Calculated properties

Fr5CuO2S [P4/mmm] by r2SCAN -> energy of formation -1.1 eV per atom
SrLi2GeS2Se2 [C2] by r2SCAN+rVV10 -> volume 22 Å³ per atom
Be6TeO5 [P31m] by LDA -> volume 9 Å³ per atom
MgCd2STe2 [P3m1] by r2SCAN -> volume 31 Å³ per atom
V2MoCu [P4/nmm] by MACE-MPA-0 (machine-learned potential) -> bulk modulus 200 GPa
PbN3Cl [P21/m], uniaxial strain ε = +1.6% along [001] by PBEsol -> energy relative to the unstrained cell 0.445 meV/atom, uniaxial stress, positive in tension 0.502 GPa
Ge5Si [P-3m1] by r2SCAN -> volume 22 Å³ per atom
CsAgMgTe2 [I-4m2] by r2SCAN (remark: without LO-TO splitting) -> top optical phonon 248 cm⁻¹
Ti2CSi [Imm2] by PET-MAD-S 1.6 (machine-learned potential) (remark: without LO-TO splitting) -> top optical phonon 650 cm⁻¹
ordered GaP0.4As0.4Sb0.2 [I-4m2] by PBEsol -> transverse speed of sound in a polycrystal 2.937 km/s, elastic Debye temperature 342.9 K
Sn2Sb2Te5 [P-3m1] by rVV10 -> volume 34 Å³ per atom
Ta5VC3 [P3m1] by MACE-MPA-0 (machine-learned potential) -> shear modulus (Hill average) 123.7 GPa, Young's modulus (Hill average) 322.6 GPa, elastic constant C11 473.7 GPa, elastic constant C12 163.9 GPa, elastic constant C13 175.8 GPa, elastic constant C33 490.2 GPa
strontium aluminum niobate (Sr2AlNbO6) [I4/m] by HSE06 (remark: doubtful) -> computed band gap 4.6 eV
ScZrZn2 [P4/mmm] by optB86b-vdW -> volume 18 Å³ per atom
zinc telluride (ZnTe), -1% (001) biaxial strain by r2SCAN -> energy relative to the unstrained cell 1.250 meV/atom, mean in-plane stress, positive in tension -0.709 GPa
InGa5P3Sb3 [P3m1] by LDA -> energy of formation -0.2 eV per atom
PbZn4S2Se3 [R3m] by HSE06 -> computed smallest direct gap 1.927 eV
Sc6CoNi3Zn2 [I4mm] by PBEsol -> density 5.502 g/cm³, mean distance to the nearest neighbour 2.718 Å, lattice constant a 4.472 Å, lattice constant c 19.18 Å, mean distance from Co to its 8 nearest neighbours 2.697 Å, mean distance from Ni to its 8 nearest neighbours 2.708 Å
CdInGaSe2Te2 [C2], under an applied pressure of 3 GPa by r2SCAN -> volume 29 Å³ per atom
Pd3Pt5Ag [Imm2] by SevenNet-l3i5 (machine-learned potential) -> volume 16 Å³ per atom
Hf2RuRh [Fm-3m], on the lattice of Ti2RuRh by LDA (VWN) -> density of states within about 0.2 eV of the Fermi level 0.633 states/eV per atom, mean Fermi velocity 4.942 10⁵ m/s
PbGeP2 [I-42d] by r2SCAN+SOC -> density of states within about 0.2 eV of the Fermi level 0.034 states/eV per atom
SrRuIrSi2 [I-4m2] by r2SCAN -> volume 18 Å³ per atom
Sc2Rh4ZnGa [P4/mmm] by MACE-MPA-0 (machine-learned potential) -> shear modulus (Hill average) 71.03 GPa, Young's modulus (Hill average) 186.2 GPa, elastic constant C11 270.2 GPa, elastic constant C12 93.37 GPa, elastic constant C13 129.3 GPa, elastic constant C33 233.4 GPa
beta-beryllium monoxide, -1.2% (100) biaxial strain by PBEsol+D3(BJ) -> energy relative to the unstrained cell 2.727 meV/atom, mean in-plane stress, positive in tension -5.117 GPa
Cs2ThI2Br4 [C2/m] by r2SCAN -> energy of formation -2.1 eV per atom
CoAg3C6N6 [P-31m] by PBEsol -> volume 18 Å³ per atom
Zr4AgGa [I422], uniaxial strain ε = -0.8% along [100] by r2SCAN -> volume 21 Å³ per atom
ScCoC2 [Amm2] by HSE06 -> density of states within about 0.2 eV of the Fermi level 0.182 states/eV per atom, mean Fermi velocity 4.511 10⁵ m/s
ordered Cd0.8Hg0.2O [I4/m] by LDA -> energy of formation -1.2 eV per atom
Nb2MoRu4Rh [P4/mmm] by PBEsol -> elastic constant C33 397.9 GPa, elastic constant C44 151.1 GPa, Poisson's ratio (Hill average) 0.314, longitudinal speed of sound in a polycrystal 6.270 km/s, transverse speed of sound in a polycrystal 3.267 km/s, elastic Debye temperature 445.6 K
Mg3NF3 [Pm-3m] by LDA -> energy of formation -2.8 eV per atom